Computed values

- orthorhombic KO6Ru2Ti (001) (Cmcm): r2SCAN E_vac − E_F 2.3 eV
- orthorhombic LaO4SiTeY (Pbcm): r2SCAN bulk modulus K 117 GPa
- rhombohedral Au2LaPt3 (R3m), slab: large: RPBE (remark: relaxed again to a volume 10% larger than its try's) adsorption energy of atomic oxygen at the GGA-RPBE level 0.81 eV
- orthorhombic NiO4Se (Cmcm), start: HSE06: spin-polarised G0W0 from HSE06 E(lowest unoccupied d) − E_CBM (G₀W₀/HSE06) 0.64 eV
- tetragonal Cd8Hg4Mg3S16Sn (P-4m2): HSEsol calculated fundamental gap including spin–orbit effects 0.61 eV, density ρ 5.05 g/cm^3, energy relative to competing phases 52 meV per atom
- monoclinic GaRu3 (C2/m): LDA heat of formation -0.1 eV per atom
- CsCl-type BeRh (110): r2SCAN E_vac − E_F 4.9 eV
- tetragonal Be3Cu2Rh (001) (P4/mmm): r2SCAN surface energy per unit area 1.7 J m⁻²